DFT results

TlBiAs$_2$O$_8$ (I$\bar{4}$) was studied in r2SCAN with spin-orbit coupling, where its band gap with spin-orbit coupling in r2SCAN equals 1.88 eV.
In the lab, TaON (P21/c) shows a band gap of 2.29 eV. beta-tantalum oxynitride (P2$_1$/c) was studied in r2SCAN with spin-orbit coupling, where its band gap with spin-orbit coupling in r2SCAN equals 2.32 eV.
Within r2SCAN with spin-orbit coupling, InHg$_2$LiTe$_4$ (I$\bar{4}$2m) is found to have a band gap with spin-orbit coupling in r2SCAN of 0.59 eV.
Within r2SCAN with spin-orbit coupling, NbAg$_3$Se$_4$ (P$\bar{4}$3m) is found to have a band gap with spin-orbit coupling in r2SCAN of 1.56 eV.
Within r2SCAN with spin-orbit coupling, LaTlOF$_2$ (P4/nmm) is found to have a band gap with spin-orbit coupling in r2SCAN of 2.75 eV.